NaTlO in P63mc / WC / directional harmonic mean hole mass ⟨1/m_h*⟩⁻¹: 1.539 m0
trimagnesium diphosphide in P-3m1 / PBE / directional harmonic mean hole mass ⟨1/m_h*⟩⁻¹: 0.265 m0
CdInAlO4 in R3m, -0.75% biaxial strain parallel to (0001) / LDA / directional harmonic mean hole mass ⟨1/m_h*⟩⁻¹: 2.350 m0 / strain energy per atom: 1.013 meV per atom / mean in-plane stress σ_∥ (positive = tensile): -1.833 GPa
pyrophanite (MnTiO3) in R-3 / PBEsol / directional harmonic mean hole mass ⟨1/m_h*⟩⁻¹: 2.292 m0 / maximum local spin moment: 4.228 μ_B [experiment: ordered moment 4.6 μB (for Mn, neutron diffraction)]
WMoO6 in Cmm2 / PBEsol (remark: doubtful) / directional harmonic mean hole mass ⟨1/m_h*⟩⁻¹: 1.600 m0
Li2AgBr3 in C2/m / BLYP (remark: doubtful) / directional harmonic mean hole mass ⟨1/m_h*⟩⁻¹: 1.043 m0
ordered YSc0.5In0.5N2 in Cm, -0.75% uniaxial strain parallel to [100] / LDA / directional harmonic mean hole mass ⟨1/m_h*⟩⁻¹: 0.604 m0
ordered In0.5Al0.5As in P3m1, +1.2% uniaxial strain parallel to [0001] / optB88-vdW / directional harmonic mean hole mass ⟨1/m_h*⟩⁻¹: 0.134 m0
Pb3Cd2S4Se in R3m / PBEsol / directional harmonic mean hole mass ⟨1/m_h*⟩⁻¹: 0.401 m0
Zn3S2Se in Cm, -2.4% [100] uniaxial strain, lateral dimensions fixed / PBEsol / directional harmonic mean hole mass ⟨1/m_h*⟩⁻¹: 0.366 m0 / strain energy per atom: 5.019 meV per atom / uniaxial stress (tension positive): -3.120 GPa
ScBi2AlO6 in P-6m2 / PBEsol / directional harmonic mean hole mass ⟨1/m_h*⟩⁻¹: 1.420 m0
sodium octafluoroprotactinate in I4/mmm, -1.2% uniaxial strain parallel to [001] / PBEsol (remark: doubtful: two programs disagree under PBEsol) / directional harmonic mean hole mass ⟨1/m_h*⟩⁻¹: 3.204 m0
CdPbSTe in R3m / PBE / directional harmonic mean hole mass ⟨1/m_h*⟩⁻¹: 0.757 m0
ScInGa2O6 in R3, +0.75% biaxial strain in the (0001) plane / PBE / directional harmonic mean hole mass ⟨1/m_h*⟩⁻¹: 2.093 m0
Zr3GeO8 in Pmmm, +3% uniaxial strain parallel to [010] / LAK / directional harmonic mean hole mass ⟨1/m_h*⟩⁻¹: 2.250 m0 / strain energy per atom: 11.24 meV per atom / uniaxial stress (tension positive): 9.827 GPa
Ba2Bi2O2Se3 in C2/m, -0.75% uniaxial strain parallel to [010] / PBEsol (remark: doubtful) / directional harmonic mean hole mass ⟨1/m_h*⟩⁻¹: 0.564 m0